Calculations on Na2SO3 in P-3 with r2SCAN yield a rms displacement at 298 K (Na, c) of 0.138 Å, a rms displacement at 298 K (Na, perpendicular to c) of 0.137 Å, a rms displacement at 298 K (S, c) of 0.100 Å, a rms displacement at 298 K (S, perpendicular to c) of 0.101 Å, a rms displacement at 298 K (O, c) of 0.166 Å and a rms displacement at 298 K (O, perpendicular to c) of 0.130 Å.
Calculations on YZrN2 in R-3m with r2SCAN yield a rms displacement at 298 K (Y, c) of 0.056 Å, a rms displacement at 298 K (Y, perpendicular to c) of 0.053 Å, a rms displacement at 298 K (Zr, c) of 0.053 Å, a rms displacement at 298 K (Zr, perpendicular to c) of 0.056 Å, a rms displacement at 298 K (N, c) of 0.063 Å and a rms displacement at 298 K (N, perpendicular to c) of 0.064 Å.
Calculations on CrRhAs in P-62m with r2SCAN yield a rms displacement at 298 K (Cr, c) of 0.077 Å, a rms displacement at 298 K (Cr, perpendicular to c) of 0.090 Å, a rms displacement at 298 K (Rh, c) of 0.086 Å, a rms displacement at 298 K (Rh, perpendicular to c) of 0.068 Å, a rms displacement at 298 K (As, c) of 0.077 Å and a rms displacement at 298 K (As, perpendicular to c) of 0.069 Å.
Calculations on α-ZnP2O6 with r2SCAN yield a rms displacement at 298 K (Zn, a) of 0.082 Å, a rms displacement at 298 K (Zn, b) of 0.090 Å, a rms displacement at 298 K (Zn, c) of 0.087 Å, a rms displacement at 298 K (P, a) of 0.070 Å, a rms displacement at 298 K (P, b) of 0.077 Å and a rms displacement at 298 K (P, c) of 0.065 Å.
Calculations on Zr(AsO4)F in C2/m with r2SCAN yield a rms displacement at 298 K (O, a) of 0.090 Å, a rms displacement at 298 K (O, b) of 0.109 Å, a rms displacement at 298 K (O, c) of 0.085 Å, a rms displacement at 298 K (F, a) of 0.081 Å, a rms displacement at 298 K (F, b) of 0.144 Å and a rms displacement at 298 K (F, c) of 0.083 Å.
Calculations on Fe5B2P in I4/mcm with r2SCAN yield a rms displacement at 298 K (Fe, c) of 0.063 Å, a rms displacement at 298 K (Fe, perpendicular to c) of 0.063 Å, a rms displacement at 298 K (B, c) of 0.071 Å, a rms displacement at 298 K (B, perpendicular to c) of 0.065 Å, a rms displacement at 298 K (P, c) of 0.062 Å and a rms displacement at 298 K (P, perpendicular to c) of 0.063 Å.
With r2SCAN, we obtain for RbHgF5 in C2/m a rms displacement at 298 K (F, a) of 0.191 Å, a rms displacement at 298 K (F, b) of 0.204 Å and a rms displacement at 298 K (F, c) of 0.187 Å.
Calculations on Ba2Hf3O8 in C2/m with r2SCAN yield a rms displacement at 298 K (Ba, a) of 0.080 Å, a rms displacement at 298 K (Ba, b) of 0.087 Å, a rms displacement at 298 K (Ba, c) of 0.091 Å, a rms displacement at 298 K (Hf, a) of 0.077 Å, a rms displacement at 298 K (Hf, b) of 0.069 Å and a rms displacement at 298 K (Hf, c) of 0.065 Å.